Crystal & Space group & Case & Theory & Remark & Result \\
\hline
β-Ga2O3 & C2/m & Fe on Ga's site next to Zn on Ga's site, charge +2, spin 3, on the Ga site with 4 O at a mean 1.84 Å and the Ga site with 6 O at a mean 2.00 Å, about C1 symmetry, nucleus: Zn with 4 O at 1.89 to 2.00 Å, part of the defect, 3.3 Å from the atom with the most spin & r2SCAN on HSE06 geometries & the ground state is unsure & ⁶⁷Zn electric quadrupole coupling e²qQ/h -20.2 MHz; site spin magnetisation (Voronoi-cell integration) 0.020 electrons \\
iodine-doped c-ZnS (F-43m) (I on 6.25% of S sites, 1.6×10²¹ I atoms per cm³) & - & periodic neutral impurities, r2SCAN lattice of the undoped host, spin-orbit coupling neglected & LAK on r2SCAN geometries & the same calculation in HSE06 missed its lab check; the sampled k-points may miss some valleys & optical band gap widening (undoped host, same electron concentration, jellium background) 1.224 eV; optical mass of the pristine host at the same free-electron density with compensating jellium 0.520 m0; unscreened ħω_p (undoped host, same electron count, jellium background) 2.06 eV \\
a-InGaZnO (In:Ga:Zn = 2:3:1) & - & In atom (bonded to 6 O; 3.58 Å from the defect) at interstitial H (charge +1; as a hydroxyl; nearest metals Ga at 2.4 Å, Ga at 2.5 Å, Ga at 3.2 Å, Ga at 3.2 Å and In at 3.5 Å) & r2SCAN & such values missed their lab check, which had only other elements; a learned potential made the glass; includes a lasting rearrangement of the glass & C_Q(¹¹⁵In) -268 MHz; asymmetry parameter η of the electric field gradient tensor 0.62 \\
the reaction CH3CCH3* → CH3CCH2* + H* on Al/Cu-terminated η2-CuAl(001) (axes b < c < a) & - & - & rev-vdW-DF2 & not checked against measurements & reaction energy with each species adsorbed separately 0.19 eV \\
Mo(CO)6* → Mo(CO)5* + CO* on Mo(321) precovered with 10.8 O atoms/nm² & - & surface cell area 1.67 nm² & harmonic transition-state theory on RPBE//rev-vdW-DF2 & an adsorbed state may be short-lived; the layer rearranges into a higher form than its reference, and a lower one may exist; may be too fast, as any rise to the separated fragments isn't counted; the reactant is unbound in this method, so this means little & lg(k_fwd/s⁻¹) at 200 °C -17.6; lg(k_fwd/s⁻¹) at 300 °C -13.1; lg(k_fwd/s⁻¹) at 400 °C -9.8 \\
gallium nitride (GaN) & - & La_Ga, charge state +1, 1 unpaired electron, free-carrier scattering neglected, defect concentration 1×10²⁰ cm⁻³, directionally averaged & PBEsol (partly with r2SCAN force constants) + T-matrix and Boltzmann transport & the same calculation in r2SCAN missed its lab check on dopants that give free carriers; leaves out scattering by the defect's spin or reorientation; rough, as its electronic state depends on the k-points; sensitive to a small gap between the defect's levels & κ_lat at 300 K with the defects modeled as pure mass disorder 138 W/m·K \\
ZnO & - & technetium on the zinc site, charge +3, spin 1, about C3v symmetry, nucleus: O with 1 Tc at 1.83 Å and 3 Zn at 2.13 to 2.24 Å, 1.83 Å from the atom with the most spin, mean of 3 alike & HSE06 & - & p-projected spin magnetization within the atom's PAW sphere 0.048 electrons \\
SiO2 on a 4H-SiC(11-20) substrate & - & C atom (bonded to 1 H at 1.09 Å and 3 Si at 1.85 to 1.88 Å; bonded to the added H; 2.2 Å into the 4H-SiC from the interface) at a Si vacancy with added 2 H (charge -1; spin moment 1 μB; 2.1 Å into the 4H-SiC from the interface) in a stack & PBEsol ΔSCF on HSE06 geometries & atoms' shifts narrowly missed their lab check; one small model of the interface & initial-state term of ΔEB(C 1s) relative to the same atom in the defect-free model -0.89 eV; final-state term of ΔEB(C 1s) relative to the same atom in the defect-free model 0.25 eV \\
substitutional La on the Pt site in freestanding 1T-PtSe2 monolayer & - & - & HSE06 & a charge is only barely stable; such values missed their lab check & (+/0) donor level above the valence band 0.13 eV; (+/0) donor level below the conduction band 1.85 eV; vacuum-referenced (+1/0) charge transition level -6.00 eV \\
amorphous InGaZnO4 surface with 6.9 OH groups per nm² & - & band of the O-H stretch of OH bonded to Ga and In (one mode per cell) at the reacting site after the step O-H* + O-HfCl3* → (O)2HfCl2* + HCl (earlier: HfCl4 binds at O-H and loses Cl as HCl), cell area 1.2 nm² & r2SCAN+rVV10 & such values missed their lab check in r2SCAN+rVV10; one small patch, and a learned potential made the glass; the product may have lower forms & harmonic vibrational frequency 3798 cm-1; ν_anh (Morse estimate) 3611 cm-1; harmonic wavenumber with deuterium substituted for hydrogen 2765 cm-1 \\
polar Pca2₁ phase of HfO2 with 12.5 cat.% Gd and F on 6.25% of anion sites & - & stress-free, single Hf28Gd4O60F4 special quasirandom structure, collective polarization reversal through the Pbcm intermediate with oxygen crossing the cation planes & LDA & not checked against measurements & barrier height for polarization switching 151.9 meV per formula unit; reaction energy of polarization switching, E_final − E_initial, without dopant rearrangement 12.4 meV per formula unit; Psp (half the switching charge along c) 63.5 μC cm⁻² \\
a-InGaZnO (In:Ga:Zn = 1:4:1) & - & O atom (bonded to 1 Ga and 3 Zn; to 1 Ga and 2 Zn without the defect; 2.63 Å from the defect) at an O vacancy holding one H (charge -1; as H on metal; the missing O was bonded to 1 In, 1 Ga and 1 Zn; nearest metals Zn at 2.2 Å, Ga at 2.2 Å, In at 2.5 Å, Ga at 2.8 Å and Zn at 3.1 Å) & r2SCAN & such values missed their lab check; a learned potential made the glass; it may ionize in a larger cell; metals trap two of the electrons, and in HSE06 such forms are almost never as stable as charge +1 & C_Q (e²qQ/h) of ¹⁷O -2.25 MHz; asymmetry parameter η of the electric field gradient tensor 0.22 \\